DFT results

Task: estimate the DFT-r2SCAN result for Sn5HgSe6 [C2/m, no. 12].
Answer: density of states within about 0.4 eV of the Fermi energy 0.264 states/eV per atom

Task: estimate the DFT-r2SCAN result for the La_U defect (18-fold site) in U2Ni12P7 [P-6, no. 174] (1/4 substitution).
Answer: density of states within about 0.4 eV of the Fermi energy 0.728 states/eV per atom, near-EF spin polarization 18.50 %, net magnetic moment of the simulation cell (spin only) 8.938 μ_B and maximum atom-resolved spin moment 2.074 μ_B